Relaxed structures from a DFT study of Ga on B's site at the coherent twin boundary on (111) in BAs (F-43m); a rotation twin

They can include metastable forms, forms that only their symmetry keeps from distorting, and reference structures, such as a clean host or a free molecule. Many lattices were held, and may come from another functional. Learned potentials proposed many of the starting structures, and made any amorphous part.

A periodic cell with the fault and a point defect at one site (144 As, 143 B and 1 Ga atoms), relaxed in r2SCAN:
288
Lattice="10.1538 -5.8623 0 0 11.7246 0 0 0 33.2042" pbc="T T T"
As 5.077 -2.931 2.045
As 8.462 -2.932 2.046
As 0 -0.001 2.047
As 3.385 -0.001 2.047
As 6.769 -0.001 2.047
As 1.693 2.93 2.048
As 5.077 2.93 2.047
As 8.461 2.93 2.046
As 0 5.861 2.046
As 3.385 5.861 2.047
As 6.769 5.861 2.046
As 1.693 8.793 2.046
B 6.769 -3.909 2.731
B 1.693 -0.977 2.737
B 5.077 -0.978 2.737
B 8.462 -0.978 2.735
B 0 1.953 2.737
B 3.385 1.953 2.737
B 6.769 1.953 2.736
B 1.693 4.884 2.737
B 5.077 4.884 2.737
B 8.461 4.884 2.735
B 0 7.816 2.731
B 3.385 7.816 2.735
As 6.769 -3.909 4.798
As 1.692 -0.978 4.807
As 5.077 -0.978 4.807
As 8.462 -0.978 4.805
As 0 1.953 4.807
As 3.384 1.953 4.808
As 6.769 1.953 4.807
As 1.692 4.885 4.807
As 5.076 4.885 4.807
As 8.46 4.884 4.805
As 0 7.816 4.798
As 3.384 7.817 4.805
B 3.385 -1.955 5.497
B 6.77 -1.958 5.491
B 1.692 0.976 5.498
B 5.077 0.976 5.498
B 8.464 0.977 5.491
B 0 3.907 5.497
B 3.384 3.907 5.498
B 6.769 3.907 5.497
B 10.153 3.905 5.491
B 1.69 6.841 5.491
B 5.079 6.841 5.491
B 8.458 6.839 5.491
As 3.384 -1.954 7.567
As 6.772 -1.96 7.558
As 1.689 0.975 7.568
As 5.079 0.975 7.568
As 8.467 0.976 7.558
As 0 3.907 7.567
As 3.384 3.91 7.568
As 6.768 3.907 7.567
As 10.15 3.903 7.558
As 1.689 6.844 7.558
As 5.079 6.844 7.558
As 8.455 6.838 7.558
B 6.782 -0.008 8.238
B 3.384 5.877 8.238
B 10.14 5.854 8.238
B 5.078 -2.929 8.257
B 8.462 -2.935 8.257
B 3.384 -0.002 8.26
B 1.691 2.931 8.26
B 5.077 2.931 8.26
B 8.46 2.928 8.257
B 0.003 5.862 8.257
B 6.765 5.862 8.257
B 1.69 8.796 8.257
As 6.791 -0.013 10.319
As 10.13 5.849 10.319
As 3.384 5.888 10.319
As 5.08 -2.928 10.352
As 8.462 -2.936 10.352
As 3.384 -0.004 10.356
As 1.688 2.933 10.356
As 5.079 2.933 10.356
As 8.459 2.926 10.352
As 0.004 5.863 10.352
As 6.764 5.863 10.352
As 1.688 8.797 10.352
B 6.774 -1.958 11.049
B 1.656 0.956 11.009
B 5.111 0.956 11.009
B 8.467 0.973 11.049
B 3.384 3.949 11.009
B 10.147 3.904 11.049
B 1.691 6.846 11.049
B 5.076 6.846 11.049
B 8.454 6.836 11.049
B 10.151 -1.954 11.051
B 6.77 3.909 11.051
B 3.384 9.768 11.051
As 3.384 -1.95 13.123
As 6.793 -1.981 13.126
As 1.513 0.874 13.052
As 5.255 0.874 13.052
As 8.497 0.97 13.126
As 0.003 3.906 13.123
As 6.765 3.906 13.123
As 10.128 3.881 13.126
As 3.384 4.114 13.052
As 8.425 6.831 13.126
As 1.681 6.874 13.126
As 5.088 6.874 13.126
B 6.768 -3.908 13.82
B 10.096 -3.916 13.815
B 5.112 -1.022 13.815
B 8.469 -0.981 13.819
B 6.825 1.946 13.815
Ga 3.384 1.954 13.825
B 1.67 4.939 13.815
B 5.098 4.939 13.815
B 8.453 4.881 13.819
B -0.001 7.816 13.82
B 3.384 7.825 13.819
B 1.656 10.702 13.815
As 6.769 -3.908 15.897
As 10.152 -3.912 15.898
As 5.081 -0.976 15.898
As 8.465 -0.979 15.895
As 6.771 1.951 15.898
As 1.695 4.889 15.898
As 5.074 4.889 15.898
As 8.457 4.883 15.895
As 0 7.817 15.897
As 3.384 7.822 15.895
As 1.688 10.748 15.898
As 3.384 1.954 16.122
B 5.077 -2.93 16.591
B 8.462 -2.932 16.591
B 3.384 -0.03 16.643
B 6.773 -0.002 16.59
B 1.665 2.947 16.643
B 5.103 2.947 16.644
B 8.46 2.93 16.591
B 0.001 5.862 16.591
B 3.384 5.868 16.59
B 6.767 5.862 16.591
B 10.149 5.86 16.59
B 1.691 8.795 16.591
As 10.153 -5.863 18.665
As 8.46 -2.929 18.667
As 3.384 -0.025 18.7
As 6.77 0 18.665
As 10.152 0.001 18.667
As 1.67 2.945 18.701
As 5.099 2.945 18.7
As 8.463 2.933 18.667
As 3.385 5.864 18.665
As 6.771 5.863 18.667
As 1.692 8.792 18.667
As 5.076 8.792 18.667
B 8.462 -4.884 19.356
B 6.768 -1.954 19.356
B 10.139 -1.946 19.379
B 1.689 0.975 19.364
B 5.08 0.975 19.364
B 8.461 0.979 19.356
B 3.384 3.913 19.364
B 6.783 3.917 19.379
B 1.691 6.839 19.356
B 5.078 6.839 19.356
B 0.001 9.77 19.356
B 3.384 9.755 19.379
As 8.462 -4.884 21.429
As 6.769 -1.953 21.429
As 10.146 -1.949 21.442
As 1.69 0.976 21.434
As 5.079 0.976 21.434
As 8.461 0.978 21.429
As 3.385 3.911 21.434
As 6.777 3.913 21.442
As 1.692 6.839 21.429
As 5.077 6.839 21.429
As 0.001 9.771 21.429
As 3.385 9.762 21.442
B 6.769 -3.908 22.119
B 10.152 -3.907 22.122
B 5.077 -0.979 22.122
B 8.456 -0.974 22.126
B 3.385 1.954 22.12
B 6.771 1.955 22.122
B 1.691 4.887 22.122
B 5.079 4.887 22.122
B 8.467 4.889 22.126
B 0 7.817 22.119
B 3.385 7.811 22.126
B 1.692 10.746 22.122
As 6.77 -3.908 24.189
As 1.692 -0.977 24.191
As 5.078 -0.977 24.191
As 8.459 -0.975 24.193
As 0 1.954 24.191
As 3.385 1.954 24.189
As 6.77 1.954 24.191
As 1.692 4.886 24.191
As 5.078 4.886 24.191
As 8.465 4.887 24.193
As 0 7.817 24.189
As 3.385 7.813 24.193
B 5.077 -2.932 24.881
B 8.461 -2.931 24.881
B 0.002 0.001 24.884
B 3.385 0 24.88
B 6.768 0.001 24.883
B 1.692 2.931 24.88
B 5.078 2.931 24.88
B 8.463 2.932 24.881
B 0 5.863 24.881
B 3.385 5.861 24.883
B 6.77 5.863 24.881
B 1.693 8.793 24.881
As 5.078 -2.932 26.972
As 8.462 -2.932 26.972
As 0.001 0 26.974
As 3.385 0 26.972
As 6.769 0 26.974
As 1.693 2.931 26.972
As 5.077 2.931 26.972
As 8.462 2.931 26.972
As 0.001 5.862 26.972
As 3.385 5.862 26.974
As 6.77 5.862 26.972
As 1.693 8.793 26.972
B 6.77 -3.908 27.667
B 1.693 -0.977 27.667
B 5.077 -0.977 27.667
B 8.462 -0.977 27.667
B 0.001 1.954 27.667
B 3.385 1.954 27.667
B 6.77 1.954 27.667
B 1.693 4.885 27.667
B 5.078 4.885 27.667
B 8.462 4.885 27.667
B 0.001 7.816 27.667
B 3.385 7.816 27.667
As 6.77 -3.909 29.734
As 1.693 -0.978 29.733
As 5.077 -0.978 29.733
As 8.462 -0.978 29.733
As 0 1.954 29.733
As 3.385 1.954 29.734
As 6.77 1.954 29.733
As 1.693 4.885 29.733
As 5.077 4.885 29.733
As 8.462 4.885 29.733
As 0 7.816 29.734
As 3.385 7.816 29.733
B 8.462 -4.886 30.422
B 3.385 -1.954 30.422
B 6.77 -1.954 30.422
B 1.693 0.976 30.422
B 5.078 0.977 30.422
B 8.462 0.976 30.422
B 0.001 3.908 30.422
B 3.385 3.908 30.422
B 6.77 3.908 30.422
B 1.693 6.839 30.422
B 5.077 6.839 30.422
B 0.001 9.77 30.422
As 8.462 -4.886 32.492
As 3.385 -1.954 32.491
As 6.77 -1.955 32.492
As 1.693 0.976 32.492
As 5.077 0.976 32.492
As 8.462 0.976 32.492
As 0.001 3.907 32.491
As 3.385 3.907 32.492
As 6.769 3.907 32.491
As 1.693 6.839 32.492
As 5.077 6.839 32.492
As 0 9.77 32.492
B 5.077 -2.931 33.18
B 8.463 -2.932 33.18
B 0 -0.001 33.181
B 3.385 -0.001 33.181
B 6.77 -0.001 33.181
B 1.693 2.93 33.181
B 5.077 2.93 33.181
B 8.461 2.93 33.18
B 0.001 5.861 33.18
B 3.385 5.862 33.181
B 6.769 5.861 33.18
B 1.693 8.793 33.18

A periodic cell with the fault and a point defect at one site (144 As, 143 B and 1 Ga atoms), relaxed in r2SCAN:
288
Lattice="10.1538 -5.8623 0 0 11.7246 0 0 0 33.2042" pbc="T T T"
As 3.385 -0.207 1.975
As 0.004 0.002 2.047
As 6.766 0.002 2.047
As 1.513 3.035 1.975
As 5.256 3.035 1.976
As 3.385 5.859 2.047
As 8.426 -2.924 2.05
As 10.129 0.027 2.05
As 8.498 2.939 2.05
As 6.794 5.89 2.05
As 1.68 8.759 2.05
As 5.088 8.759 2.05
B 6.769 -3.908 2.744
B 10.097 -3.9 2.739
B 5.099 -1.03 2.739
B 8.454 -0.973 2.743
Ga 3.384 1.954 2.745
B 6.827 1.963 2.739
B 1.657 4.932 2.739
B 5.113 4.931 2.739
B 8.47 4.89 2.743
B 0 7.817 2.744
B 3.384 7.808 2.743
B 1.671 10.694 2.739
As 6.769 -3.908 4.822
As 10.152 -3.904 4.822
As 5.074 -0.98 4.822
As 8.457 -0.975 4.82
As 6.771 1.958 4.822
As 1.688 4.885 4.822
As 5.081 4.885 4.822
As 8.465 4.888 4.82
As 0 7.817 4.822
As 3.384 7.812 4.82
As 1.695 10.745 4.822
As 3.384 1.955 5.042
B 8.462 -4.884 5.516
B 6.767 -1.954 5.516
B 10.149 -1.951 5.515
B 8.46 0.978 5.515
B 6.773 3.911 5.515
B 1.691 6.838 5.516
B 5.077 6.838 5.516
B 0.001 9.771 5.516
B 3.384 9.766 5.515
B 1.667 0.963 5.566
B 5.102 0.963 5.566
B 3.384 3.938 5.566
As 6.77 -1.955 7.591
As 10.152 -1.954 7.589
As 1.669 0.965 7.622
As 5.098 0.964 7.622
As 8.462 0.976 7.59
As 3.384 3.934 7.622
As 6.77 3.909 7.589
As 10.151 3.908 7.591
As 1.692 6.841 7.59
As 5.076 6.841 7.591
As 8.459 6.838 7.59
As 3.384 9.77 7.589
B 5.077 -2.93 8.281
B 8.461 -2.933 8.281
B 3.384 -0.003 8.287
B 6.782 -0.008 8.303
B 1.689 2.933 8.287
B 5.079 2.933 8.287
B 8.461 2.929 8.281
B 0.001 5.863 8.281
B 3.384 5.878 8.303
B 6.767 5.863 8.281
B 10.14 5.855 8.303
B 1.69 8.795 8.281
As 5.077 -2.931 10.376
As 8.46 -2.933 10.376
As 3.384 -0.002 10.38
As 6.775 -0.005 10.387
As 1.69 2.932 10.38
As 5.077 2.932 10.38
As 8.46 2.929 10.376
As 0 5.862 10.376
As 3.383 5.87 10.387
As 6.767 5.862 10.376
As 10.145 5.858 10.387
As 1.69 8.794 10.376
B 6.769 -1.958 11.075
B 10.151 -1.954 11.072
B 1.689 0.975 11.073
B 5.078 0.975 11.073
B 8.464 0.976 11.075
B 3.383 3.91 11.073
B 6.769 3.908 11.072
B 10.151 3.905 11.075
B 1.689 6.842 11.075
B 5.077 6.842 11.075
B 8.457 6.839 11.076
B 3.383 9.769 11.072
As 6.769 -1.956 13.141
As 10.152 -1.954 13.139
As 1.691 0.976 13.14
As 5.077 0.976 13.14
As 8.463 0.977 13.141
As 3.384 3.908 13.14
As 6.769 3.908 13.139
As 10.153 3.906 13.142
As 1.69 6.84 13.141
As 5.077 6.84 13.141
As 8.459 6.839 13.142
As 3.384 9.769 13.139
B 10.152 -3.909 13.828
B 5.076 -0.978 13.828
B 8.46 -0.978 13.829
B 3.384 1.953 13.828
B 6.769 1.954 13.828
B 1.691 4.885 13.828
B 5.076 4.885 13.828
B 8.461 4.885 13.829
B -0.001 7.816 13.832
B 3.384 7.816 13.829
B 6.768 7.816 13.832
B 1.691 10.746 13.828
As 6.769 -3.909 15.9
As 5.076 -0.978 15.898
As 8.461 -0.978 15.899
As -0.001 1.954 15.898
As 3.384 1.953 15.898
As 6.769 1.954 15.898
As 1.691 4.885 15.898
As 5.077 4.885 15.898
As 8.461 4.885 15.899
As -0.001 7.816 15.9
As 3.384 7.816 15.899
As 1.692 10.747 15.898
B 8.461 -2.932 16.588
B -0.001 -0.001 16.587
B 3.384 -0.001 16.587
B 6.768 -0.001 16.587
B 1.692 2.93 16.587
B 5.076 2.93 16.587
B 8.461 2.93 16.588
B -0.001 5.862 16.588
B 3.384 5.861 16.587
B 6.769 5.862 16.588
B 1.692 8.792 16.588
B 5.076 8.793 16.588
As 5.076 -2.932 18.658
As 8.461 -2.932 18.657
As 0 -0.001 18.657
As 3.384 -0.001 18.657
As 6.769 -0.001 18.657
As 1.692 2.93 18.657
As 5.077 2.93 18.657
As 8.461 2.93 18.657
As 0 5.861 18.658
As 3.384 5.861 18.657
As 6.769 5.861 18.658
As 1.692 8.793 18.657
B 8.461 -4.886 19.346
B 3.384 -1.955 19.346
B 6.769 -1.955 19.346
B 1.692 0.976 19.346
B 5.076 0.976 19.346
B 8.461 0.976 19.346
B 0 3.907 19.346
B 3.384 3.907 19.346
B 6.769 3.907 19.346
B 1.692 6.838 19.346
B 5.076 6.839 19.346
B 0 9.77 19.346
As 8.461 -4.886 21.416
As 3.385 -1.955 21.415
As 6.769 -1.955 21.416
As 1.693 0.976 21.416
As 5.077 0.976 21.416
As 8.462 0.976 21.416
As 0 3.907 21.415
As 3.385 3.907 21.416
As 6.769 3.907 21.416
As 1.692 6.839 21.416
As 5.077 6.839 21.416
As 0 9.77 21.416
B 6.769 -3.909 22.105
B 1.693 -0.978 22.104
B 5.077 -0.978 22.104
B 8.462 -0.978 22.104
B 0 1.954 22.104
B 3.385 1.953 22.105
B 6.769 1.954 22.104
B 1.692 4.884 22.104
B 5.077 4.884 22.104
B 8.461 4.884 22.105
B 0 7.816 22.105
B 3.385 7.816 22.104
As 6.77 -3.909 24.173
As 1.693 -0.977 24.172
As 5.077 -0.977 24.172
As 8.462 -0.977 24.173
As 0.001 1.954 24.172
As 3.385 1.954 24.174
As 6.77 1.954 24.173
As 1.693 4.885 24.172
As 5.078 4.885 24.173
As 8.462 4.885 24.173
As 0.001 7.816 24.173
As 3.385 7.816 24.173
B 5.078 -2.932 24.863
B 8.462 -2.932 24.863
B 0.001 0 24.862
B 3.385 -0.001 24.864
B 6.769 0 24.861
B 1.693 2.931 24.864
B 5.078 2.931 24.864
B 8.462 2.931 24.864
B 0.001 5.862 24.863
B 3.385 5.861 24.861
B 6.77 5.862 24.864
B 1.693 8.793 24.863
As 5.078 -2.932 26.955
As 8.462 -2.931 26.955
As 0.003 0.001 26.951
As 3.386 0 26.956
As 6.768 0.001 26.951
As 1.693 2.931 26.956
As 5.078 2.931 26.956
As 8.463 2.932 26.955
As 0 5.862 26.955
As 3.385 5.86 26.951
As 6.771 5.863 26.955
As 1.693 8.792 26.955
B 1.693 -0.977 27.649
B 5.078 -0.977 27.649
B 8.458 -0.974 27.644
B 0.001 1.954 27.649
B 6.77 1.954 27.649
B 1.694 4.885 27.649
B 5.078 4.885 27.649
B 8.467 4.888 27.644
B 3.386 7.811 27.644
B 6.77 -3.908 27.651
B 3.386 1.954 27.653
B 0.001 7.816 27.651
As 6.77 -3.908 29.72
As 1.694 -0.979 29.716
As 5.077 -0.979 29.716
As 8.454 -0.973 29.708
As 0 1.956 29.716
As 3.386 1.954 29.723
As 6.771 1.956 29.716
As 1.691 4.885 29.716
As 5.08 4.885 29.716
As 8.471 4.89 29.708
As 0.001 7.817 29.72
As 3.385 7.807 29.708
B 8.465 -4.883 30.408
B 6.768 -1.953 30.408
B 10.141 -1.946 30.388
B 1.693 0.977 30.411
B 5.079 0.977 30.411
B 8.461 0.979 30.408
B 3.386 3.91 30.411
B 6.784 3.916 30.389
B 1.693 6.837 30.408
B 5.078 6.837 30.408
B 0.004 9.771 30.408
B 3.386 9.755 30.388
As 10.133 -1.942 32.448
As 6.792 3.921 32.449
As 3.385 9.746 32.448
As 8.464 -4.882 32.481
As 6.766 -1.955 32.482
As 1.69 0.976 32.484
As 5.081 0.976 32.484
As 8.46 0.981 32.481
As 3.386 3.912 32.484
As 1.691 6.836 32.482
As 5.08 6.836 32.481
As 0.005 9.771 32.482
B 3.386 -0.04 33.132
B 1.658 2.952 33.132
B 5.113 2.952 33.132
B 8.456 -2.928 33.173
B 0 0 33.176
B 6.771 -0.001 33.176
B 10.149 0.004 33.173
B 8.468 2.934 33.173
B 3.385 5.864 33.176
B 6.776 5.866 33.173
B 1.693 8.787 33.173
B 5.078 8.787 33.173

A periodic cell with the fault and a point defect at one site (144 As, 143 B and 1 Ga atoms), relaxed in r2SCAN:
288
Lattice="10.1538 -5.8623 0 0 11.7246 0 0 0 33.2042" pbc="T T T"
As 5.074 -2.928 2.056
As 8.458 -2.93 2.059
As 3.387 0.005 2.059
As 6.77 0.001 2.058
As 1.697 2.932 2.059
As 5.082 2.935 2.057
As 8.465 2.93 2.059
As 0.001 5.859 2.057
As 3.385 5.864 2.058
As 6.769 5.868 2.059
As 1.691 8.792 2.059
As 0.001 0.001 2.281
B 6.766 -3.904 2.752
B 1.719 -0.99 2.805
B 5.077 -0.975 2.752
B 8.462 -0.977 2.752
B 0.001 1.985 2.804
B 3.39 1.958 2.752
B 6.772 1.956 2.752
B 1.694 4.885 2.752
B 5.079 4.888 2.752
B 8.437 4.872 2.805
B 0.001 7.813 2.752
B 3.384 7.818 2.752
As 6.769 -3.906 4.826
As 5.079 -0.977 4.829
As 8.462 -0.974 4.829
As 3.386 1.956 4.826
As 6.768 1.955 4.829
As 1.692 4.888 4.829
As 5.076 4.885 4.829
As 0 7.817 4.827
As 3.387 7.817 4.829
As 1.715 -0.989 4.861
As 0.001 1.981 4.861
As 8.44 4.874 4.861
B 8.459 -4.882 5.525
B 3.399 -1.961 5.539
B 6.771 -1.953 5.518
B 1.696 0.98 5.525
B 5.077 0.977 5.518
B 8.461 0.979 5.518
B 0.001 3.925 5.54
B 3.384 3.91 5.518
B 6.756 3.902 5.54
B 1.694 6.842 5.518
B 5.078 6.839 5.518
B 0.001 9.768 5.525
As 8.46 -4.883 7.594
As 3.392 -1.958 7.601
As 6.77 -1.954 7.59
As 1.695 0.979 7.594
As 5.077 0.977 7.59
As 8.461 0.978 7.59
As 0 3.918 7.601
As 3.384 3.909 7.59
As 6.762 3.905 7.601
As 1.692 6.841 7.59
As 5.077 6.84 7.59
As 0 9.769 7.594
B 5.082 -2.933 8.287
B 8.462 -2.928 8.284
B 0 0.001 8.281
B 3.387 -0.001 8.284
B 6.769 0 8.281
B 1.692 2.934 8.284
B 5.073 2.929 8.288
B 8.46 2.931 8.284
B 0 5.868 8.288
B 3.385 5.863 8.281
B 6.768 5.862 8.284
B 1.695 8.793 8.284
As 5.079 -2.933 10.377
As 8.461 -2.931 10.375
As 0 0 10.374
As 3.385 0 10.375
As 6.769 0 10.374
As 1.692 2.932 10.375
As 5.075 2.93 10.377
As 8.461 2.93 10.375
As 0 5.865 10.377
As 3.384 5.862 10.374
As 6.768 5.862 10.375
As 1.693 8.793 10.375
B 8.461 -4.886 11.068
B 3.385 -1.955 11.069
B 6.769 -1.954 11.07
B 1.692 0.977 11.068
B 5.077 0.976 11.07
B 8.461 0.977 11.07
B 0 3.909 11.069
B 3.384 3.908 11.07
B 6.768 3.907 11.069
B 1.692 6.839 11.07
B 5.076 6.838 11.07
B 0 9.77 11.068
As 8.461 -4.886 13.135
As 3.385 -1.955 13.136
As 6.769 -1.954 13.136
As 1.692 0.977 13.135
As 5.077 0.976 13.136
As 8.461 0.976 13.136
As 0 3.908 13.136
As 3.384 3.908 13.136
As 6.769 3.908 13.136
As 1.693 6.839 13.136
As 5.076 6.838 13.136
As 0 9.77 13.135
B 6.769 -3.909 13.824
B 1.692 -0.978 13.824
B 5.077 -0.978 13.825
B 8.461 -0.978 13.825
B 0 1.953 13.824
B 3.384 1.953 13.824
B 6.769 1.953 13.825
B 1.692 4.885 13.825
B 5.076 4.885 13.825
B 8.461 4.885 13.824
B 0 7.816 13.824
B 3.384 7.816 13.825
As 6.769 -3.909 15.894
As 1.692 -0.978 15.894
As 5.077 -0.978 15.894
As 8.462 -0.978 15.894
As 0 1.954 15.894
As 3.385 1.954 15.894
As 6.769 1.954 15.894
As 1.692 4.885 15.894
As 5.077 4.885 15.894
As 8.461 4.885 15.894
As 0 7.816 15.894
As 3.385 7.816 15.894
B 5.077 -2.932 16.583
B 8.461 -2.932 16.583
B 0 -0.001 16.582
B 3.384 -0.001 16.583
B 6.769 -0.001 16.583
B 1.692 2.93 16.583
B 5.077 2.931 16.583
B 8.461 2.93 16.583
B 0 5.861 16.583
B 3.384 5.862 16.583
B 6.769 5.862 16.583
B 1.692 8.793 16.583
As 5.077 -2.932 18.652
As 8.461 -2.932 18.653
As 0 0 18.653
As 3.384 0 18.653
As 6.769 0 18.653
As 1.692 2.931 18.653
As 5.077 2.931 18.653
As 8.462 2.931 18.653
As 0 5.862 18.653
As 3.385 5.862 18.653
As 6.769 5.862 18.653
As 1.692 8.793 18.653
B 8.461 -4.886 19.342
B 3.384 -1.954 19.342
B 6.769 -1.955 19.341
B 1.692 0.977 19.342
B 5.077 0.977 19.341
B 8.462 0.977 19.341
B 0 3.908 19.342
B 3.385 3.908 19.341
B 6.769 3.908 19.342
B 1.692 6.839 19.341
B 5.077 6.839 19.341
B 0 9.77 19.342
As 8.462 -4.886 21.412
As 3.384 -1.954 21.412
As 6.769 -1.954 21.411
As 1.692 0.977 21.412
As 5.078 0.977 21.411
As 8.462 0.976 21.411
As 0 3.908 21.412
As 3.385 3.908 21.411
As 6.77 3.908 21.412
As 1.693 6.839 21.411
As 5.077 6.839 21.411
As 0 9.771 21.412
B 6.769 -3.908 22.1
B 1.692 -0.977 22.101
B 5.077 -0.976 22.099
B 8.461 -0.978 22.099
B 0 1.954 22.101
B 3.385 1.954 22.1
B 6.77 1.954 22.099
B 1.693 4.885 22.099
B 5.077 4.886 22.099
B 8.462 4.885 22.101
B 0 7.816 22.1
B 3.384 7.816 22.099
As 6.769 -3.907 24.169
As 1.693 -0.977 24.171
As 5.077 -0.976 24.167
As 8.461 -0.978 24.167
As 0.001 1.954 24.171
As 3.387 1.955 24.169
As 6.771 1.954 24.167
As 1.694 4.884 24.167
As 5.078 4.887 24.167
As 8.462 4.886 24.17
As 0.001 7.815 24.169
As 3.384 7.816 24.167
B 5.073 -2.929 24.854
B 8.462 -2.931 24.859
B 0 0 24.864
B 3.385 0 24.859
B 6.77 0 24.86
B 1.693 2.931 24.859
B 5.082 2.934 24.855
B 8.462 2.931 24.859
B 0.001 5.858 24.855
B 3.385 5.862 24.86
B 6.769 5.863 24.859
B 1.693 8.793 24.859
As 5.069 -2.926 26.942
As 5.086 2.936 26.943
As 0.001 5.853 26.943
As 8.46 -2.931 26.951
As 0.001 0.001 26.958
As 3.387 0.003 26.951
As 6.77 0.001 26.953
As 1.696 2.931 26.951
As 8.464 2.93 26.951
As 3.385 5.863 26.953
As 6.769 5.865 26.951
As 1.692 8.792 26.951
B 6.756 -3.899 27.63
B 5.076 -0.975 27.648
B 8.462 -0.979 27.648
B 3.4 1.963 27.63
B 6.773 1.955 27.648
B 1.694 4.884 27.648
B 5.08 4.888 27.648
B 0.001 7.801 27.63
B 3.383 7.818 27.648
B 1.694 -0.977 27.652
B 0.001 1.956 27.652
B 8.462 4.886 27.652
As 6.749 -3.895 29.686
As 1.697 -0.978 29.722
As 5.076 -0.973 29.719
As 8.46 -0.979 29.719
As 0.001 1.959 29.722
As 3.407 1.967 29.686
As 6.774 1.955 29.719
As 1.695 4.883 29.719
As 5.079 4.89 29.719
As 8.459 4.884 29.722
As 0.001 7.792 29.686
As 3.381 7.817 29.718
B 8.428 -4.864 30.37
B 3.388 -1.954 30.413
B 6.765 -1.949 30.41
B 1.729 0.998 30.37
B 5.084 0.981 30.41
B 8.462 0.971 30.41
B 0.001 3.911 30.413
B 3.391 3.913 30.41
B 6.769 3.909 30.413
B 1.694 6.834 30.41
B 5.072 6.844 30.41
B 0.001 9.731 30.37
As 8.283 -4.78 32.417
As 1.872 1.081 32.417
As 0.001 9.565 32.417
As 3.382 -1.951 32.488
As 6.746 -1.925 32.491
As 8.451 0.944 32.491
As 5.114 0.986 32.491
As 0.001 3.905 32.488
As 3.41 3.937 32.491
As 6.774 3.911 32.488
As 1.704 6.806 32.491
As 5.042 6.848 32.491
B 5.071 -2.926 33.184
B 8.427 -2.884 33.18
Ga 0 0.001 33.188
B 3.443 0.009 33.18
B 6.77 0.002 33.185
B 5.086 2.937 33.184
B 8.441 2.879 33.18
B 1.729 2.978 33.18
B 0.001 5.855 33.184
B 3.386 5.864 33.185
B 6.713 5.872 33.18
B 1.715 8.741 33.18
